Computed values

We ran r2SCAN+D3(BJ)-ATM on Cd2Th(11-20) surface (space group P6/mmm) (7.5 Å slab) and found that its work function is 4.0 eV.
We ran OFR2 on a Fe substitutional on Pt (site 1 of 2) in CoNi4Pt3 (space group P4/mmm) (doped with 16.7% iron) and found that its density of states within about 0.4 eV of the Fermi level is 1.151 states/eV per atom, its spin polarisation near the Fermi level is -48.60 %, its net spin moment of the cell is 13.17 μB and its largest spin moment on one atom is 3.061 μB.
We ran HSE on PtSn2(100) surface (space group P2_1/c) (12.1 Å slab) and found that its computed band gap is 0.0 eV.
We ran LDA on AlGeY (space group I4/mmm) and found that its density of states within about 0.4 eV of the Fermi level is 0.440 states/eV per atom.